Relaxed structures from a DFT study of a recoiling N atom in GaN (P63mc); wurtzite structure, bonded to 4 Ga, 192-atom cell at 0 K, 3° from pointing at a bonded neighbour, on a line that passes 0.1 Å from the Ga atom 1.9 Å ahead

They can include metastable forms, forms that only their symmetry keeps from distorting, and reference structures, such as a clean host or a free molecule. Many lattices were held, and may come from another functional. Learned potentials proposed many of the starting structures, and made any amorphous part.

A supercell after a recoil (96 Ga and 96 N atoms), relaxed in r2SCAN:
192
Lattice="4.7818 8.2823 -10.3832 -4.7818 -8.2823 -10.3832 -4.7818 13.8038 0" pbc="T T T"
N 0.038 1.852 -18.928
N -1.567 4.608 -18.927
N -3.183 7.363 -18.902
N -4.78 10.127 -18.903
N -3.176 12.856 -18.945
Ga -1.589 0.927 -18.288
Ga 0.025 3.695 -18.307
Ga -1.598 6.447 -18.262
Ga -3.194 9.205 -18.258
Ga -4.772 11.969 -18.262
N 0.003 3.696 -16.375
N -3.095 14.666 -16.422
N -1.601 0.933 -16.346
N -3.185 3.682 -16.32
N -4.785 6.443 -16.317
N -1.6 6.448 -16.317
N -6.366 9.208 -16.302
N -3.185 9.207 -16.306
N 0.009 9.179 -16.3
N -1.567 11.94 -16.32
N -4.774 11.972 -16.307
Ga 0.076 1.794 -15.832
Ga -1.57 -0.887 -15.654
Ga -3.187 1.841 -15.674
Ga -4.779 4.606 -15.677
Ga -1.598 4.606 -15.685
Ga -0.006 7.346 -15.658
Ga -3.198 7.366 -15.674
Ga -4.773 10.134 -15.662
Ga -1.579 10.111 -15.665
Ga -3.162 12.868 -15.675
Ga 1.574 4.564 -15.638
N 0.497 1.59 -14.076
N -3.187 -3.683 -13.721
N -4.767 -0.92 -13.701
N -1.596 -0.904 -13.694
N -3.301 1.848 -13.731
N -4.787 4.604 -13.722
N 1.576 4.597 -13.695
N -1.652 4.688 -13.741
N 0.008 7.348 -13.709
N -6.377 7.365 -13.725
N -3.213 7.393 -13.723
N -4.785 10.143 -13.706
N -1.566 10.069 -13.714
N 1.608 10.109 -13.718
N -3.096 12.756 -13.73
N 0.033 12.866 -13.713
N -1.431 15.634 -13.738
Ga -3.183 -1.85 -13.077
Ga -4.847 0.923 -13.07
Ga -6.375 3.683 -13.088
Ga -3.183 3.679 -13.081
Ga -4.782 6.439 -13.094
Ga 1.604 6.443 -13.061
Ga -1.627 6.492 -13.075
Ga -6.369 9.207 -13.103
Ga -3.195 9.219 -13.072
Ga 0.023 9.181 -13.067
Ga -1.531 11.89 -13.069
Ga -4.757 11.997 -13.075
Ga -2.949 14.592 -13.123
Ga 0.094 14.708 -13.066
Ga -1.612 17.45 -13.072
Ga -1.805 0.886 -12.962
N -0.379 2.054 -13.022
Ga -0.076 3.876 -12.958
N -3.129 14.688 -11.175
N -4.778 -4.609 -11.116
N -3.196 -1.871 -11.094
N -6.371 -1.842 -11.118
N -4.813 0.911 -11.11
N -6.37 3.671 -11.133
N -3.187 3.679 -11.117
N -7.962 6.434 -11.139
N -4.776 6.445 -11.136
N -1.607 6.472 -11.116
N 1.609 6.464 -11.11
N -6.372 9.209 -11.119
N -3.189 9.213 -11.114
N 0.008 9.196 -11.113
N 3.199 9.203 -11.127
N -1.572 11.944 -11.112
N -4.782 11.972 -11.114
N 1.604 11.955 -11.126
N 0.021 14.72 -11.112
N -1.605 17.485 -11.114
N -0.001 20.237 -11.133
N -1.718 0.855 -11.007
N -0.006 3.82 -11.008
Ga -0.02 1.855 -10.791
Ga -4.772 -6.457 -10.501
Ga -3.187 -3.7 -10.531
Ga -4.785 -0.923 -10.476
Ga -6.391 1.835 -10.47
Ga -7.965 4.582 -10.51
Ga -4.782 4.604 -10.497
Ga -6.367 7.357 -10.518
Ga -3.193 7.374 -10.475
Ga 0.004 7.359 -10.469
Ga 3.202 7.364 -10.479
Ga -4.769 10.138 -10.482
Ga -1.582 10.116 -10.469
Ga 1.6 10.117 -10.486
Ga -3.173 12.879 -10.486
Ga 0.01 12.882 -10.483
Ga -1.592 15.643 -10.484
Ga 1.598 15.646 -10.472
Ga -0.011 18.398 -10.476
Ga -1.601 -0.947 -10.441
Ga -3.236 1.846 -10.432
Ga -1.624 4.64 -10.438
Ga 1.61 4.636 -10.434
N -0.005 1.836 -8.63
N -6.362 7.386 -8.568
N -1.601 -0.965 -8.492
N -4.765 -0.948 -8.518
N -6.372 1.824 -8.517
N -3.212 1.847 -8.489
N -4.786 4.607 -8.537
N -1.617 4.619 -8.492
N 1.609 4.618 -8.488
N -3.185 7.371 -8.522
N 0.008 7.364 -8.514
N 3.202 7.369 -8.526
N -4.806 10.129 -8.525
N -1.6 10.122 -8.515
N 1.597 10.125 -8.535
N -3.181 12.877 -8.529
N 0.019 12.88 -8.526
N -1.589 15.647 -8.528
Ga -3.186 -1.839 -7.851
Ga -4.783 0.913 -7.86
Ga -1.577 0.94 -7.931
Ga -6.364 3.673 -7.887
Ga -3.195 3.688 -7.866
Ga -0.006 3.66 -7.937
Ga -7.919 6.408 -7.947
Ga -4.769 6.441 -7.892
Ga -1.589 6.454 -7.866
Ga 1.605 6.454 -7.859
Ga -6.379 9.198 -7.888
Ga -3.194 9.202 -7.874
Ga 0 9.203 -7.877
Ga -4.765 11.966 -7.867
Ga -1.582 11.969 -7.885
Ga 1.607 11.957 -7.887
Ga -3.217 14.742 -7.937
Ga -0.003 14.721 -7.89
Ga -1.591 17.489 -7.873
N -1.589 0.91 -5.955
N 0.001 3.68 -5.954
N -3.192 14.726 -5.958
N -3.188 -1.873 -5.92
N -3.183 3.674 -5.915
N -4.757 6.438 -5.943
N -1.579 6.449 -5.915
N 1.612 6.457 -5.907
N -6.394 9.201 -5.947
N -3.195 9.203 -5.926
N -0.004 9.204 -5.929
N -4.775 11.954 -5.922
N -1.59 11.963 -5.931
Ga -1.584 -0.923 -5.296
Ga -3.176 1.827 -5.293
Ga 0 1.844 -5.317
Ga -4.773 4.602 -5.287
Ga -1.588 4.601 -5.299
Ga 1.59 4.603 -5.307
Ga -6.365 7.345 -5.297
Ga -3.178 7.361 -5.284
Ga 0.016 7.37 -5.277
Ga -4.789 10.117 -5.281
Ga -1.595 10.125 -5.286
Ga -3.182 12.892 -5.302
Ga -1.602 15.645 -5.306
N -1.595 -0.921 -3.343
N 0.006 1.837 -3.349
N -1.576 4.595 -3.334
N -3.132 7.367 -3.333
N -4.808 10.116 -3.334
N -1.638 10.127 -3.336
N -3.192 12.881 -3.344
Ga -1.58 0.917 -2.702
Ga -3.166 3.667 -2.701
Ga 0.008 3.67 -2.714
Ga -1.569 6.436 -2.693
Ga -3.213 9.204 -2.689
Ga -4.788 11.956 -2.704
Ga -3.183 14.719 -2.714
N -3.2 9.2 -0.733
Ga -1.601 4.605 -0.112
